According to transition-state theory on r2SCAN+rVV10, the reaction O-Ga(NMe2)2* + H → O-Ga(NMe2)* + HNMe2 (ligand's removal by a hydrogen atom; following O-H* + Ga(NMe2)3 → O-Ga(NMe2)2* + HNMe2; the grafted Ga is bonded to one O and one OH of the surface) on α-cristobalite SiO2(101) with 4.9 single Si-OH groups per nm² (slab model with a 1.63 nm² lateral cell) (remark: not checked against measurements; the saddle may be that of another motion) has a log10 of the rate of crossing the barrier in s⁻¹ (from the gas at 1 Torr, per free site, 100 °C) of 5.0, a log10 of the rate of crossing the barrier in s⁻¹ (from the gas at 1 Torr, per free site, 200 °C) of 5.1, a log10 of the rate of crossing the barrier in s⁻¹ (from the gas at 1 Torr, per free site, 300 °C) of 5.1 and a log10 of the rate of crossing the barrier in s⁻¹ (from the gas at 1 Torr, per free site, 400 °C) of 5.2.